We ran RPBE on orthorhombic Pd2ScSn2 in Pmmn (remark: +1.38 eV and +1.69 eV on other faces) and found that its DFT-RPBE ΔΔE_ads(H − S) is 1.73 eV.
When Ca3YPt4 in I4/mmm is calculated with RPBE (remark: +1.90 eV on another face), the DFT-RPBE ΔΔE_ads(H − S) is 1.51 eV.
When orthorhombic Mo2Tc3Ti3 in Immm is calculated with RPBE (remark: +1.94 eV and +2.18 eV on other faces), the DFT-RPBE ΔΔE_ads(H − S) is 1.90 eV.
When rhombohedral AlPd6 in R-3m is calculated with RPBE (remark: +1.10 eV and +1.34 eV on other faces), the DFT-RPBE ΔΔE_ads(H − S) is 0.92 eV.